Calculated properties

Te8TiWZr2 (C2/m, monoclinic), nanosheet, 1 layer thick
functional: optB86b-vdW
work function: 4.87 eV